Q: What does MACE-MPA-0 (machine-learned potential) give for hexagonal BaAu2 (P6/mmm, no. 191) (remark: without LO-TO splitting)?
A: The highest phonon wavenumber at q = 0 (without LO–TO splitting) is 100 1/cm.